First-principles data

compound, space group, method, result
WZn2CuO6, P2_1/c, r2SCAN+U, magnitude of the Cu spin magnetic moment with spin-orbit coupling 0.69 μB
SO2ClF, Pca2_1, r2SCAN+rVV10, mean net atomic charge of S from Bader analysis 3.48 e; mean net atomic charge of Cl from Bader analysis -0.14 e; mean net atomic charge of O from Bader analysis -1.32 e; mean net atomic charge of F from Bader analysis -0.71 e
Pt3IrCa2Ge4, P-4m2, DFT-r2SCAN, absorptive part of the interband relative permittivity at 3 eV 7.3; absorptive part of the interband relative permittivity at 5 eV 6.9
GaCuV, I4mm, DFT-r2SCAN, mean net atomic charge of V from Bader analysis 0.72 e; mean net atomic charge of Cu from Bader analysis -0.43 e; mean net atomic charge of Ga from Bader analysis -0.28 e
Rb4U3NpO12, Im-3m, r2SCAN+U, energy above the convex hull 18 meV atom⁻¹; D_calc 7.59 g/cc
Mg2CuBaS4, Cmcm, DFT-r2SCAN, G 27.1 GPa; elastic modulus 71.3 GPa; Poisson ratio 0.31; D_calc 3.79 g/cc; bulk modulus of elasticity 62.7 GPa; universal anisotropy factor AU 0.47
VCeOTe2, C2/m, DFT-r2SCAN, mean net atomic charge of Ce from Bader analysis 1.96 e; mean net atomic charge of V from Bader analysis 1.23 e; mean net atomic charge of O from Bader analysis -1.33 e; mean net atomic charge of Te from Bader analysis -0.93 e
La4GeN2, Cmcm, DFT-r2SCAN, density of states at the Fermi level 0.53 per eV per atom